DFT-r2SCAN predicts that Fe2Ni5Al (space group P4/mmm, no. 123) has a magnetization μ_0M (r2SCAN) of 1.08 T.